(111) surface of germanium with every outermost atom terminated by a single fluorine atom, etch step (*Ge)GeF3 + H2O(g) → *GeH + GeF3(OH)(g) (H2O breaking the last Ge-Ge back bond; once the site has reacted with 2 F2), in-plane cell area of 1.25 nm²
functional: transition-state theory on HSE06-D3(BJ)//r2SCAN+rVV10
remark: r2SCAN+rVV10 missed its lab check on barriers; a higher saddle may lie on the way; an adsorbed atom starts beneath the surface; other bonds change too
log₁₀ of the barrier-crossing rate (s⁻¹ per free site) from the gas phase at 25 °C and 1 Torr: -0.6
log₁₀ of the barrier-crossing rate (s⁻¹ per free site) from the gas phase at 250 °C and 1 Torr: 0.4
log₁₀ of the barrier-crossing rate (s⁻¹ per free site) from the gas phase at 600 °C and 1 Torr: 1.2
log₁₀ of the surface reaction rate constant k (s⁻¹) from the adsorbed state at 25 °C: 2.3
log₁₀ of the surface reaction rate constant k (s⁻¹) from the adsorbed state at 250 °C: 7.2
log₁₀ of the surface reaction rate constant k (s⁻¹) from the adsorbed state at 600 °C: 9.9

amorphous InGaZnO_x (In/Ga/Zn molar ratio 5/1/3), O atom (neighbours Zn at 1.93 Å (which has 4 O), Zn at 1.97 Å (4 O), Zn at 1.98 Å (4 O), In at 2.40 Å (5 O); 3.06 Å from the defect) at an O vacancy (charge 0; the missing O was bonded to 3 In and 1 Zn; nearest metals Zn at 1.7 Å, In at 2.0 Å, In at 2.2 Å, In at 2.8 Å and Zn at 3.0 Å)
functional: HSE06 on r2SCAN geometries
remark: such values missed their lab check; a learned potential made the glass; it may ionize in a larger cell
electric quadrupole coupling constant C_Q of the O-17 nucleus: 5.56 MHz
electric field gradient asymmetry parameter: 0.48

α-cristobalite SiO2(101) surface with 4.9 single silanol groups/nm², reaction O-Ti(OEt)3* + H2O → O-Ti(OH)(OEt)2* + EtOH (co-reactant's ligand exchange; following O-H* + Ti(OEt)4 → O-Ti(OEt)3* + EtOH; the grafted Ti is bonded to one O of the surface), simulation cell of area 1.63 nm²
functional: HSE06-D3(BJ)//r2SCAN+rVV10 with a CCSD(T) cluster correction
remark: r2SCAN+rVV10 missed its lab check on barriers
reaction barrier with respect to the adsorbed initial state: 0.44 eV
relative energy of the TS (separated reactants = 0): -0.24 eV
ΔE‡_rev (adsorbed products → TS): 0.35 eV
overall ΔE‡ including the desorption step (greatest rise from any state to any that follows it): 1.06 eV

amorphous InGaZnO_x (In/Ga/Zn molar ratio 1/2/1), Ga atom (neighbours O at 1.95, 1.95, 1.97 and 2.11 Å; H at 1.58 Å; nearest metal Zn at 2.87 Å; 1.58 Å from the defect) at an O vacancy holding two H (charge 0; as two H on metals; the missing O was bonded to 1 In, 1 Ga and 1 Zn; nearest metals Zn at 1.8 Å, Ga at 2.1 Å, In at 2.6 Å, Ga at 3.1 Å and Ga at 3.2 Å)
functional: LAK on r2SCAN geometries
remark: such values missed their lab check; a learned potential made the glass; the sign means little, as η is near 1
NQCC C_Q for Ga-71: 11.5 MHz
electric field gradient asymmetry parameter: 0.98

Zn_Ta in a-Ta75Si25, avg. over sites
functional: DFT-r2SCAN
remark: not checked against measurements; a learned potential made the glass; some hops end in hardly any well; sites were chosen for an easy hop of the host's atom
activation barrier for a jump into an adjacent vacant Ta site: 0.30 eV
ΔQ relative to Ta self-diffusion (ΔE_m − E_b, vacancy mechanism, E_b > 0 for attraction): -0.33 eV

the reaction CH2CCH2O* → CH2CCH2* + O* on Co(0001)
functional: rev-vdW-DF2
transition-state C–O bond length for the bond being broken: 1.89 Å
absolute value of the transition-state imaginary frequency, frozen slab: 418 cm⁻¹
q_ads(TS), net Bader charge: -1.22 e
ZPE correction to E_a,fwd: -0.07 eV

polar-face SiO2/4H-SiC interface with a C adatom dangling bond over a second-layer C, backed by three Si, 0.5 Å into the amorphous SiO2 from interface 1, the Si face, (0001), of 4H-SiC against SiO2, total charge 0, reaction: C• + HF → C-F + H
functional: RPBE
remark: one path at one site in one model; the released atom ends up bonded, not free; an end point may not be fully relaxed; the path dips below its start; not checked against measurements
energy of the initial state with respect to the neutral dangling bond plus free HF: 0.13 eV

amorphous InGaZnO_x (In/Ga/Zn molar ratio 1/3/6), In atom (bonded to 5 O and 1 H; to 6 O without the defect; 2.09 Å from the defect) at an O vacancy holding two H (charge +2; as one H on metal and a hydroxyl; the missing O was bonded to 3 In and 1 Zn; nearest metals In at 2.2 Å, In at 2.4 Å, Zn at 2.5 Å, In at 3.1 Å and In at 3.2 Å)
functional: LAK on r2SCAN geometries
remark: such values missed their lab check, which had only other elements; a learned potential made the glass
¹¹⁵In nuclear quadrupole coupling constant (C_Q): 209 MHz

pristine tungsten (110) substrate, C atom (in C2H5; bonded to 2 H and C, and to 3 W of the surface; one of 2 alike) of the adsorbed product of the step ZnEt* → Zn* + Et* (earlier: ZnEt2 dissociates at its bond to Et), adsorbed at a surface density of 0.88 × 10¹⁴ per cm²
functional: RPBE ΔSCF on r2SCAN+rVV10 geometries
remark: its lab check passed, but had no case like this; the product may have lower forms
C 1s core-level binding energy (CLBE, Fermi-level reference, aligned to one measured peak): 284.88 eV

amorphous ternary oxide containing gallium and zinc in a mole ratio of 1 to 2, O atom (bonded to 2 Ga and 2 Zn at 1.88 to 2.11 Å), quenched structure 4, no defects
functional: HSE06 on r2SCAN geometries
remark: such values missed their lab check; a learned potential made the glass
electric quadrupole coupling constant C_Q of the O-17 nucleus: -3.40 MHz

CH3CH(CH2)CH3 detachment step on Al–Ir-terminated IrAl(110) (AlCp(CH3CH(CH2)CH3)2* → AlCp(CH3CH(CH2)CH3)* + CH3CH(CH2)CH3*)
functional: harmonic transition-state theory on r2SCAN+rVV10//rev-vdW-DF2
remark: the same calculation in rev-vdW-DF2 missed its lab check on barriers; an adsorbate's ring lies on the surface, and has nearly left its metal
log10 of the rate constant of the forward reaction in s⁻¹ at 200 °C: 9.0
log10 of the rate constant of the forward reaction in s⁻¹ at 300 °C: 9.7
log10 of the rate constant of the forward reaction in s⁻¹ at 400 °C: 10.2
log10 k_b (s⁻¹ per site, unit coverages) at 300 °C: 5.8

the reaction CoCl2* → CoCl* + Cl* on Al/Co-terminated CoAl(110) precovered with 17.6 Co per nm², 0.91 nm² cell
functional: optB88-vdW//rev-vdW-DF2
remark: the same calculation in rev-vdW-DF2 missed its lab check on clean surfaces' barriers; an adsorbed state may be short-lived; the barrier may be too high, as the path starts above the reactants' lowest state
reverse reaction barrier with respect to separately adsorbed products: 0.55 eV

reaction Rh(EtCp)(cod)* → Rh(EtCp)* + cod* on Rh(111) precovered with 7.6 O per nm², 1.57 nm² cell, cod: 1,5-cyclooctadiene
functional: RPBE//rev-vdW-DF2
remark: the layer has a lower arrangement that the search missed; the search may have missed a lower arrangement of the layer; the path may rise further; only an estimate, as no saddle converged
transition-state level on the energy profile, with the gas-phase reactant as zero: 1.75 eV

amorphous ternary oxide containing gallium and zinc in a mole ratio of 5 to 1, O atom (bonded to 3 Ga and 1 Zn; to 2 Ga and 1 Zn without the defect; 2.44 Å from the defect) at interstitial H (charge -1; as H on metal; nearest metals Ga at 1.6 Å, Ga at 2.3 Å, Ga at 2.6 Å, Ga at 3.0 Å and Ga at 3.2 Å)
functional: HSE06 on r2SCAN geometries
remark: such values missed their lab check; a learned potential made the glass; usually not the lowest form at this charge
electric quadrupole coupling constant C_Q of the O-17 nucleus: 3.49 MHz

(110) surface of silicon with every outermost atom terminated by a single hydrogen atom, etch step H2O2(g) → H2O (near the surface, with no covalent bond to it) + O (on the site's own Si and its neighbour Si), with the surface's Si-Si (the named bond) parted (the first reaction of H2O2 near the Si-Si chain bond of (*Si)(*SiH)2SiH), in-plane cell area of 1.25 nm²
functional: transition-state theory on HSE06-D3(BJ)//r2SCAN+rVV10
remark: r2SCAN+rVV10 missed its lab check on barriers; another bond may react more easily
log₁₀ of the barrier-crossing rate (s⁻¹ per free site) from the gas phase at 25 °C and 1 Torr: -15.0
log₁₀ of the barrier-crossing rate (s⁻¹ per free site) from the gas phase at 250 °C and 1 Torr: -7.1
log₁₀ of the barrier-crossing rate (s⁻¹ per free site) from the gas phase at 600 °C and 1 Torr: -2.7
log₁₀ of the surface reaction rate constant k (s⁻¹) from the adsorbed state at 25 °C: -7.9
log₁₀ of the surface reaction rate constant k (s⁻¹) from the adsorbed state at 250 °C: 0.6

bare wurtzite ZnO(10-10), F atom (in F5W; bonded to W; F-W 1.83 Å; one of 3 alike) of the adsorbed product of the step WF6 → WF5* + F*, coverage 0.75 per nm²
functional: HSE06 ΔSCF on r2SCAN+rVV10 geometries
remark: its lab check passed, but had no case like this; the product may have lower forms; less sure, as electrons probably drifted into a level that the hole pulls down
F 1s binding energy (referenced to the vacuum level of the adsorbate-free surface, calibrated to one measured line): 691.19 eV

an α-In2Se3-type monolayer of In2SSe2 (S-In-Se-In-Se from the bottom), the polar form is the one with its fourfold metal below, uniform polarization reversal at fixed lattice, starting with the fourfold metal below and sixfold above, s is the path length over all atoms
functional: r2SCAN+rVV10
remark: not checked against measurements
electrostatic potential difference at s = 4.97 Å (top vacuum minus bottom vacuum): 1.57 V

hexagonal Ta5N6 (space group P63/mcm), O at a vacancy trap on the N sublattice, 5 Ta and 1 N around the O atom, energy to form the vacancy counted, O2 gas as the O source, removed N placed in a pure N reservoir
functional: PBEsol on rescaled r2SCAN geometries
remark: not checked against measurements; the real crystal is probably full of vacancies, unlike this ideal one
solution energy E_sol excluding zero-point energy: -1.00 eV
ZPE-corrected solution energy (ZPE from r2SCAN): -0.97 eV

Al(CH3)2Cl* → Al(CH3)Cl* + CH3* step on a mixed Al/Rh-terminated RhAl(110) slab carrying 11.9 co-adsorbed F per nm², A = 1.01 nm²
functional: harmonic transition-state theory on optB88-vdW//rev-vdW-DF2
remark: the same calculation in rev-vdW-DF2 missed its lab check on clean surfaces' barriers; the surface itself rearranges; the layer rearranges into a higher form than its reference, and a lower one may exist; an adsorbed state may be short-lived; it may split as it lands; the layer has a lower arrangement that the search missed; the saddle has no imaginary mode on a rigid slab; may include a further rebuilding of the surface; may be too fast, as any rise to the separated fragments isn't counted
log10 of the rate constant of the forward reaction in s⁻¹ at 200 °C: 12.2
log10 of the rate constant of the forward reaction in s⁻¹ at 300 °C: 12.2
log10 of the rate constant of the forward reaction in s⁻¹ at 400 °C: 12.3

reaction Ru(MeCp)2* → Ru(cyclo[C(CH2)CHCHCHCH])(MeCp)* + H* on Ru(0001) precovered with 7.5 CO per nm², A = 1.59 nm²
functional: rev-vdW-DF2
remark: this method missed its lab check on clean surfaces' barriers
barrier height from the adsorbed reactant to the transition state: 0.34 eV
ΔE_a,app (covered − clean), with gas-phase reference states: -0.54 eV

a-InGaZnO4 terminated by OH at an areal density of 6.9 nm⁻², band of the antisymmetric deformation of SiH3 bonded to O (mixed with the umbrella of SiH3 bonded to O; Si-O stretch of O bonded to Ga and Si; the higher in wavenumber of 2 such; one mode per cell) at the reacting site before the step O-SiH3* + H2O → O-SiH2(OH)* + H2 (earlier: SiH3(NiPr2) binds at O-H and loses NiPr2 as HNiPr2), simulation cell of 1.2 nm²
functional: rev-vdW-DF2
remark: not checked against measurements; one small patch, and a learned potential made the glass
IR intensity per cell from the dynamic dipole normal to the surface: 6.4 km/mol

oxygen-vacancy–hydrogen complex near the interface of an amorphous ZrO2 film on amorphous Al2O3, 0.1 Å from interface 1 on the amorphous Al2O3 side
functional: HISS
remark: one site in one model; the defect moves or rebonds away from this site; includes a wider rearrangement of the stack; not checked against measurements
H binding energy at fixed charge state q = +1 (free-atom reference, positive = bound): 2.30 eV

pristine (111) facet of Au, ordered monolayer of the alcohol C12H26O (R-OH → RO* + ½ H2, R = dodecyl), areal density 3.92 nm⁻², 2-molecule supercell
functional: optB88-vdW on rev-vdW-DF2 geometries
remark: this kind of calculation missed its lab check; such changes were mostly too negative; noisy by about 0.05 eV; without the herringbone reconstruction
coating-induced work function change: -0.73 eV

step TaCl5* + Si* → TaCl4* + SiCl* on Si-terminated TaSi2(10-12) at a pre-existing Si coverage of 11.8 per nm², A = 1.53 nm²
functional: harmonic transition-state theory on rev-vdW-DF2
remark: this method missed its lab check on clean surfaces' barriers; a ligand has nearly left the adsorbed molecule; the surface itself rearranges; may be too fast, as any rise to the separated fragments isn't counted
log10 of the forward reaction rate per site in s⁻¹ at unit coverages and 200 °C: 5.6
log10 of the forward reaction rate per site in s⁻¹ at unit coverages and 300 °C: 6.9
log10 of the forward reaction rate per site in s⁻¹ at unit coverages and 400 °C: 7.8